Simulation summary

| Crystal | Space group | System | Method | out-of-plane strain ε$_⊥$ for the (001) orientation [%] |
|---|---|---|---|---|
| tetragonal Au$_3$Cu$_2$Ag$_3$ | P$\bar{4}$m2 | (001)-plane biaxial strain: -3% | DFT-PBE | 4.255 |
| tetragonal HfNi$_{12}$Ga$_3$ | P4/mmm | (001)-plane biaxial strain: +1% | DFT (LDA) | -1.357 |
| tetragonal ZnO (zinc oxide) | P4/mmm | (001)-plane biaxial strain: -2.4% | rVV10 | -0.340 |
| Al2PAs | P-4m2 | +1.2% biaxial strain in the (001) plane | DFT-PBE | -1.157 |